Compound, Symmetry, Theory, Highest long-lived on-site d-electron moment in the paramagnetic (PM) phase [Bohr magnetons], Largest instantaneous d-shell moment m_inst [Bohr magnetons]
rhombohedral LaNiO₃, R3̄c, PBEsol+DMFT, 0.539, 1.341
tetragonal PdPt₂V, P4/mmm, PBEsol+DMFT, 1.315, 2.204